DFT results

Within r2SCAN+rVV10, Cl-adsorbed Si(100) (θ = 13.5 Cl/nm², clean starting surface: p(2×2), buckled dimers) (periodic surface cell, 1.18 nm² in area) (remark: a rebuilt layer, which a real surface needn't reach; this method missed its lab check on level shifts) is found to have a highest occupied level of the slab (relative to vacuum) of -6.35 eV and a lowest unoccupied level of the slab (relative to vacuum) of -4.77 eV.
Within r2SCAN+rVV10, the etch step (*Ge)(*GeH)2GeH + H2O(g) → (*Ge)(*GeH)2Ge(OH) + H2(g) (H2O replacing H) on Ge(110) with a monolayer of H (one on each outermost Ge atom) (simulation box with 1.36 nm² in-plane area) (remark: its k-points omit Γ, so the gap may be too wide) is found to have a highest occupied level of the slab (before the step, relative to vacuum) of -4.97 eV, a lowest unoccupied level of the slab (before the step, relative to vacuum) of -2.84 eV and a highest occupied level of the slab (after the step, with any gaseous product gone, relative to vacuum) of -5.13 eV.
The etch step (*Ge)(*GeH)(*Si)SiH + H2O2(g) → (*Ge)(*GeH)SiH(OH) + *Si(OH) (H2O2 breaking the Si-Si back bond) on (2×1) Si₀.₅Ge₀.₅(100) with one hydrogen atom chemisorbed on each atom of the surface dimers (Si site with initial bond lengths Si–H 1.49 Å, Si–Si 2.36 Å, Si–Ge 2.40 and 2.45 Å, cleavage of the 2.36 Å bond, 1.22 nm² surface cell) was studied in r2SCAN+rVV10 (remark: its k-points omit Γ, so the gap may be too wide; one random arrangement of the alloy), where its highest occupied level of the slab (before the step, relative to vacuum) equals -5.06 eV, its lowest unoccupied level of the slab (before the step, relative to vacuum) equals -3.38 eV, its highest occupied level of the slab (after the step, with any gaseous product gone, relative to vacuum) equals -4.82 eV and its lowest unoccupied level of the slab (after the step, with any gaseous product gone, relative to vacuum) equals -3.05 eV.
Within r2SCAN+rVV10, a full inhibitor layer of (dimethylamino)dimethyl(octyl)silane (bound by SiMe2(nOct)(NMe2) + H* → SiC10H23* + C2H7N) on amorphous SiO₂ film surface with an areal OH density of 4.1/nm² (grafting density 2.8 molecules/nm², 1.45 nm² simulation cell) (remark: one patch of a glass that a learned potential made; the slab has a lower form) is found to have a highest occupied level of the slab (relative to vacuum) of -6.48 eV and a lowest unoccupied level of the slab (relative to vacuum) of -1.10 eV.
Within r2SCAN+rVV10, the reaction Te (adatom) + Ge (top layer) → Te (top layer) + Ge (adatom) (incorporation of an adatom) on clean Si(001)-2×1, with its top layer of Ge (simulation box cross-sectional area: 2.36 nm2) (remark: its k-points omit Γ, so the gap may be too wide) is found to have a highest occupied level of the slab (with Te as an adatom, relative to vacuum) of -5.32 eV and a lowest unoccupied level of the slab (with Te as an adatom, relative to vacuum) of -4.50 eV.
The etch step (*N)2(*NH)SiCl + HF(g) + NH3(g) → (*N)2(*NH)SiF + HCl(g) + NH3(g) (HF replacing Cl, with NH3 as the proton's relay) on (0001) surface of β-Si₃N₄ terminated by Cl (6.0 nm⁻²) and NH (6.0 nm⁻²) (simulation box with 1.50 nm² in-plane area) was studied in r2SCAN+rVV10 (remark: one edge is a state of the slab's back), where its highest occupied level of the slab (before the step, relative to vacuum) equals -6.42 eV, its lowest unoccupied level of the slab (before the step, relative to vacuum) equals -1.85 eV, its highest occupied level of the slab (after the step, with any gaseous product gone, relative to vacuum) equals -6.41 eV and its lowest unoccupied level of the slab (after the step, with any gaseous product gone, relative to vacuum) equals -1.82 eV.
HBr-adsorbed anatase TiO₂(101) (1.7 HBr/nm², initially bare) (periodic surface cell, 1.16 nm² in area) was studied in r2SCAN+rVV10, where its highest occupied level of the slab (relative to vacuum) equals -7.54 eV and its lowest unoccupied level of the slab (relative to vacuum) equals -5.55 eV.
initially adsorbate-free monoclinic HfO₂(-111) after uptake of 0.8 HCl per nm² (periodic surface cell, 1.31 nm² in area) was studied in HSE06//r2SCAN+rVV10, where its highest occupied level of the slab (relative to vacuum) equals -7.62 eV and its lowest unoccupied level of the slab (relative to vacuum) equals -2.01 eV.
A full inhibitor layer of 2,2,6,6-tetramethyl-3,5-heptanedione (enol) (bound by Hthd + OH* → C11H19O2* + H2O) on amorphous Al₂O₃ film surface with an areal OH density of 7.2/nm² (grafting density 1.8 molecules/nm², 1.11 nm² simulation cell) was studied in r2SCAN+rVV10 (remark: one patch of a glass that a learned potential made; the slab has a lower form), where its highest occupied level of the slab (relative to vacuum) equals -5.41 eV and its lowest unoccupied level of the slab (relative to vacuum) equals -1.86 eV.
Within r2SCAN+rVV10, a full inhibitor layer of butanal (bound by butanal → C4H8O*) on Cu₂O(100) with 5.6×10¹⁴ cm⁻² bridging OH (copper native oxide model) (grafting density 5.6 molecules/nm², 1.43 nm² simulation cell) (remark: sensitive to the site; this layer may not form) is found to have a highest occupied level of the slab (relative to vacuum) of -3.80 eV and a lowest unoccupied level of the slab (relative to vacuum) of -3.14 eV.
Within r2SCAN+rVV10, bare hexagonal La2O3(0001) (1.20 nm² cell) is found to have a highest occupied level of the slab (relative to vacuum) of -5.74 eV and a lowest unoccupied level of the slab (relative to vacuum) of -1.29 eV.
initially clean monoclinic ZrO₂(-111) with 5.3 × 10¹⁴ O atoms per cm² replaced, each by 2 Br atoms (periodic surface cell, 1.33 nm² in area) was studied in HSE06//r2SCAN+rVV10 (remark: a rebuilt layer, which a real surface needn't reach), where its highest occupied level of the slab (relative to vacuum) equals -8.04 eV and its lowest unoccupied level of the slab (relative to vacuum) equals -4.46 eV.